{"compound": "unsupported 5-cation-layer HfO₂ (111) slab cleaved from the monoclinic P21/c phase", "system": "HCl uptake: 3 per 49 Å² per face", "method": "r2SCAN+rVV10", "remark": "not checked against measurements; sensitive to the arrangement of H", "magnitude of the vacuum-level offset between the two faces [eV]": 0.00, "ionisation potential shift relative to the clean slab (measured from the bulk valence band maximum, averaged over the two faces) [eV]": 1.70}
{"compound": "a free-standing (111) film of 5 cation layers cut from monoclinic (P21/c) Hf0.5Zr0.5O2", "system": "Hf and Zr in alternate planes, with 3 HCl taken up on each face per 49 Å² cell", "method": "PBEsol on r2SCAN+rVV10 geometries", "remark": "not checked against measurements; sensitive to the arrangement of H", "magnitude of the vacuum-level offset between the two faces [eV]": 0.01}
{"compound": "free-standing SnO₂ in the rutile structure (P42/mnm, (110) slab, thickness = 4 cation layers)", "system": "2×1 supercell, 2 NH₃ adsorbed on each surface per 43 Å² cell", "method": "r2SCAN+rVV10", "remark": "not checked against measurements; sensitive to the arrangement of H", "magnitude of the vacuum-level offset between the two faces [eV]": 0.00, "ionisation potential shift relative to the clean slab (measured from the bulk valence band maximum, averaged over the two faces) [eV]": -2.73}
{"compound": "free-standing α-PbO₂-type (Pbcn) TiO₂(110) slab with 4 cation layers", "system": "orientation given for a 4.5 × 5.5 × 4.9 Å bulk cell, each surface carrying 2 adsorbed HF per 35 Å²", "method": "PBEsol on r2SCAN+rVV10 geometries", "remark": "not checked against measurements; sensitive to the arrangement of H", "magnitude of the vacuum-level offset between the two faces [eV]": 0.00}
{"compound": "free-standing GeO₂ in the rutile structure (P42/mnm, (001) slab, thickness = 10 cation layers)", "system": "2×2 supercell, 4 H₂O adsorbed on each surface per 78 Å² cell", "method": "r2SCAN on r2SCAN+rVV10 geometries", "remark": "not checked against measurements; sensitive to the arrangement of H", "magnitude of the vacuum-level offset between the two faces [eV]": 0.00}
{"compound": "freestanding AlN thin film with (100) surfaces and 8 cation layers derived from the Fm-3m rocksalt structure", "system": "2×2 supercell, 3 H₂O adsorbed on each surface per 32 Å² cell", "method": "r2SCAN on r2SCAN+rVV10 geometries", "remark": "not checked against measurements; it may have no barrier to the lower form; sensitive to the arrangement of H; only metastable", "magnitude of the vacuum-level offset between the two faces [eV]": 0.00}